compound  space group  case  method  remark  result
Cu2Ga4P2SeS3  C2  -  DFT-HSE06  -  Debye temperature derived from elastic moduli 370.8 K
Bi2AsS2  C2/m  -  DFT (LDA)  doubtful: it includes the strain energy of another functional's geometry  enthalpy of formation -0.30 eV atom⁻¹
Hf4CN3  P4/mmm  -  DFT-PBEsol  -  density of states within about 0.2 eV of the Fermi energy 0.266 states/eV per atom; polycrystalline shear modulus in the Voigt-Reuss-Hill approximation 180.9 GPa; polycrystalline Young's modulus (Hill) 445.1 GPa; second-order elastic constant C11 507.7 GPa; second-order elastic constant C12 204.2 GPa; second-order elastic constant C13 110.3 GPa
Fe5Sb4  Imm2  -  DFT-r2SCAN  -  cell length a 4.164 angstrom; b-axis length 10.23 angstrom; unit-cell edge length c 7.344 angstrom; volumetric mass density 8.134 g/cm³; average distance from each atom to its closest neighbor 2.566 angstrom; average nearest-neighbor distance around Sb (CN = 7) 2.719 angstrom
YFe4Ge2  -  (100) thin film, ca. 7 Å thick, outermost germanium exchanged for silicon  DFT-HSE06  -  calculated VBM–CBM gap 0.00 eV
TaNb7  I4/mmm  neutral point defect Vac_{Nb} (site 3 of 3), 32-site supercell, μ_Ta at the Ta-rich limit  DFT-r2SCAN  -  formation enthalpy 3.03 eV
CaCoAsO4F  C2/c  neutral point defect Vac_{Ca}, 32-atom supercell  mTASK  -  net μ_spin per cell 14 μB; maximum spin magnetic moment on a single atom 3.086 μB
TiAgAl2  P4mm  neutral point defect Vac_{Al} (next to 8 Al and 4 Ti), 32-atom supercell, referenced to the pure elements  DFT-HSE06  doubtful: it includes the strain energy of another functional's geometry  formation enthalpy 1.81 eV
ScTi4Ir5(110) surface  P4/mmm  thickness t = 8.3 Å  optPBE-vdW  -  work function 4.43 eV
SnTe5  P2/m  (100) surface, 11.0 Å film  DFT-r2SCAN  -  work function 5.30 eV
CaMgIn  Pnma  -  MACE-MPA-0 (machine-learned potential)  -  B0 32 GPa
CoSb2-type iridium dinitride(001) surface  -  thickness t = 9.3 Å  SCAN  doubtful: it includes the strain energy of another functional's geometry  surface energy per unit area 0.52 J/m^2